{"compound": "h-BN", "space_group": "P63/mmc", "system": "boron on the nitrogen site next to aluminum substituting for boron, at the measured lattice, charge -1, spin 1/2, about Cs symmetry, nucleus: B with 3 N at 1.53 to 1.59 Å and 1 B at 1.82 Å, 1.82 Å from the atom with the most spin", "method": "HSE06", "remark": "in a test radical the isotropic part was over 25% off the all-electron value", "a_iso(¹¹B) [MHz]": -12.8, "dipolar hyperfine coupling T of ¹¹B (A∥ = a_iso + 2T) [MHz]": 2.16}
{"compound": "3C-SiC", "system": "boron substituting for silicon next to boron substituting for carbon, 3C polytype, charge +1, spin 1/2, about Cs symmetry, nucleus: B with 3 C at 1.64 Å, part of the defect, 2.51 Å from the atom with the most spin", "method": "PBEsol on HSE06 geometries", "remark": "probably depends on the cell's size", "a_iso(¹¹B) [MHz]": -1.50, "dipolar hyperfine coupling T of ¹¹B (A∥ = a_iso + 2T) [MHz]": -0.42, "¹¹B quadrupolar coupling constant CQ [MHz]": 3.53, "spin density integrated over the atom's Voronoi cell [electrons]": 0.004}